crystal & symmetry & method & formation energy [eV per atom] \\
\hline
GaIn$_{2}$As$_{2}$Sb & Cm, #8 & r²SCAN & -0.32 \\